{"compound": "cubic BaNbO3", "system": "(210) face", "method": "r2SCAN", "work function [eV]": 2.13}
{"compound": "Cu2SiSe3", "space_group": "Cc", "system": "temperature: 600, bands: hse06, carriers: holes, doping: 19", "method": "strained cells' levels (r²SCAN, without spin-orbit coupling)", "valence-band deformation potential [eV]": 2.1}
{"compound": "La3RhO6", "space_group": "R-3", "method": "HSE06", "magnetic moment per atom [μB per atom]": 0.00}
{"compound": "ScPt2Si", "space_group": "Pnma", "method": "linear response in PBEsol", "λ_e-ph": 0.311}